Compound & Symmetry & Method & Result \\
\hline
F6Tl2VZn & Fm-3m, no. 225 & r2SCAN+U & μ_0M 0.24 T \\
AgO4Ru & P-1, no. 2 & DFT-r2SCAN & AFM–PM transition temperature T_N 199 K; mean-field critical temperature 293 K; T_CW -220 K; bandwidth of the spin-wave dispersion 147 meV; maximum magnon velocity 81 km s⁻¹; slowest spin-wave velocity v_sw 21 km s⁻¹ \\
CuMg4Pd5 & P4/mmm, no. 123 & DFT-r2SCAN & ε_2^inter(3 eV) 7.3; ε_2^inter(5 eV) 4.4 \\
AgBaBi2In & I-4m2, no. 119 & r2SCAN+rVV10 & mean Bader effective charge Q_B of Ba 1.30 e; mean Bader effective charge Q_B of Ag -0.11 e; mean Bader effective charge Q_B of In 0.34 e; mean Bader effective charge Q_B of Bi -0.76 e \\
AlBr3NS & P2_1/c, no. 14 & DFT-HSE06 & calculated band gap E_g 2.66 eV \\
La3CoIn3Si2 & P-62m & DFT-r2SCAN & ρλ figure of merit along the worst transport axis 54.1 ×10⁻¹⁶ Ω m² \\
Y4Mg3Ru & P4/mmm & DFT-r2SCAN & per-atom electron population of the occupied Y(4d) states 2.3; band center ε_4d − E_F of occupied Y states -1.36 eV; per-atom electron population of the occupied Ru(4d) states 7.5; band center ε_4d − E_F of occupied Ru states -1.81 eV \\
Ba6ClI2N3 & P-3m1, no. 164 & DFT-HSE06 & calculated min. direct gap 1.91 eV; calculated E_g (with SOC) 1.90 eV; calculated smallest same-k valence-to-conduction gap with SOC 1.90 eV \\
Mg2Pt3RhSi4 & P-4m2, no. 115 & DFT-r2SCAN & plasma energy 4.63 eV; rms Fermi velocity ⟨v_F²⟩^(1/2) 6.43 ×10⁵ m/s; ρ_0 × λ 15.5 ×10⁻¹⁶ Ω m²; min. plasma freq. 3.25 eV; ħω_p (max) 5.18 eV; electrical resistivity times electron mean free path (ρ·λ) for transport along the best axis 12.2 ×10⁻¹⁶ Ω m² \\
Na2NiO8Se2 & P-1, no. 2 & r2SCAN+U & ⟨μ_spin(Ni)⟩ including induced moments 2 Bohr magnetons \\
LaP2Sb & Cm, no. 8 & DFT-r2SCAN & atomic volume 24.8 Å^3/atom \\
As2HfSi2Ta & P4mm, no. 99 & DFT-r2SCAN & reflection dip wavelength λ_dip 670 nm; reflectance at the dip 42 % \\
As2O8SrZr & P-3m1, no. 164 & DFT-r2SCAN & electric field gradient V_zz at Sr -6.40 ×10²¹ V/m²; asymmetry parameter of the electric field gradient at Sr 0.00; absolute value of the nuclear quadrupole coupling constant of strontium 47.2 MHz; highest Sr NQR frequency 7.87 MHz; electric field gradient V_zz at Zr -5.09 ×10²¹ V/m²; asymmetry parameter of the electric field gradient at Zr 0.00 \\
HoAu & Cmcm & DFT-r2SCAN & compression modulus 94 GPa \\
AmF6LiV & P-31c, no. 163 & r2SCAN+U & net spin moment 1.00 μ_B/atom \\
Ti2PdSi2 & C2/m & DFT-r2SCAN & atomic volume 15.0 Å^3/atom \\
Bi2PbSe4 & R-3m, no. 166 & r2SCAN+rVV10 & m_e* (∥ ab) 0.14 mₑ; effective electron mass in the c direction 0.94 mₑ \\
BaPbCr2O8 & C2/m & DFT-r2SCAN & atomic volume 17.2 Å^3/atom \\
As2BaLaPt2 & P-3m1, no. 164 & DFT-r2SCAN & orbital-resolved DOS at E_F for Ba 5d (eV⁻¹ per Ba atom) 0.094; orbital-resolved DOS at E_F for La 5d (eV⁻¹ per La atom) 0.17; orbital-resolved DOS at E_F for La 4f (eV⁻¹ per La atom) 0.044; orbital-resolved DOS at E_F for Pt 5d (eV⁻¹ per Pt atom) 0.19; orbital-resolved DOS at E_F for As 4s (eV⁻¹ per As atom) 0.018; orbital-resolved DOS at E_F for As 4p (eV⁻¹ per As atom) 0.23 \\
Bi2InO5 & Pnma, no. 62 & DFT-r2SCAN & per-atom electron population of the occupied In(5p) states 0.7; band center ε_5p − E_F of occupied In states -4.03 eV; per-atom electron population of the occupied O(2p) states 4.9; band center ε_2p − E_F of occupied O states -3.18 eV \\
La6Zn5 & Immm, no. 71 & DFT-r2SCAN & orbital-resolved DOS at E_F for La 5d (eV⁻¹ per La atom) 1.49; orbital-resolved DOS at E_F for La 4f (eV⁻¹ per La atom) 0.12; orbital-resolved DOS at E_F for Zn 3d (eV⁻¹ per Zn atom) 0.022 \\
Au2FrRb & Amm2, no. 38 & DFT-HSE06 & calculated min. direct gap 0.22 eV; calculated E_g (with SOC) 0.00 eV \\
Y3ZrSb5 & P63/mcm & r2SCAN+rVV10 & per-atom electron population of the occupied Y(4d) states 2.1; per-atom electron population of the occupied Zr(4d) states 3.2; band center ε_4d − E_F of occupied Zr states -2.33 eV; per-atom electron population of the occupied Sb(5s) states 1.6; band center ε_5s − E_F of occupied Sb states -9.46 eV; per-atom electron population of the occupied Sb(5p) states 3.6 \\
CrLa2O6Zn & P-1, no. 2 & r2SCAN+U & convex hull distance ΔE_hull 21 meV atom⁻¹; density ρ 6.84 g cm⁻³ \\
Ag4Mg3Sc2 & P-3m1, no. 164 & DFT-r2SCAN & CIE 1976 lightness 77; a* value 5; b* 9; CIELAB chroma 10 \\
AuK2Sb & Cmcm, no. 63 & r2SCAN+rVV10 & mean Bader basin volume V_Bader of K 23.6 Å3; mean Bader basin volume V_Bader of Au 36.5 Å3; mean Bader basin volume V_Bader of Sb 47.7 Å3 \\
Br2EuO2SrV & I4mm, no. 107 & r2SCAN+U & VB effective density of states at 300 K 1.2e+21 per cm³; separation of the two highest valence bands in the VBM spin channel 0.00 eV; E_VBM − E_VBM(opposite spin) 0.34 eV \\
BiBr8CsMn2 & R32, no. 155 & r2SCAN+U+rVV10 & atomic volume 33.9 Å^3/atom \\
C18H18Eu2N2O22 & P-1, no. 2 & r2SCAN+rVV10 & per-atom electron population of the occupied N(2p) states 3.5; occupied N 2p band center relative to the valence band maximum -6.62 eV; per-atom electron population of the occupied H(1s) states 0.5; occupied H 1s band center relative to the valence band maximum -6.67 eV; per-atom electron population of the occupied Eu(5d) states 1.1; occupied Eu 5d band center relative to the valence band maximum -4.12 eV \\
Cl8FNp2 & P-1, no. 2 & r2SCAN+rVV10 & shear modulus of elasticity 7.0 GPa; Young's modulus (Y) 18.2 GPa; Poisson's ratio 0.30; density ρ 4.12 g cm⁻³; bulk modulus B 13.0 GPa; A^U 6.2 \\
LaMoB3 & P21/m & DFT-r2SCAN & ε_2^inter(0.5 eV) 77; ε_2^inter(0.75 eV) 63; ε_2^inter(1 eV) 43; ε_2^inter(1.25 eV) 37; ε_2^inter(1.5 eV) 26; ε_2^inter(2 eV) 18 \\
SrCu2 & P6/mmm & DFT-r2SCAN & d_NN(Cu–Cu) 2.44 Å; shortest Sr–Cu bond length 3.24 Å \\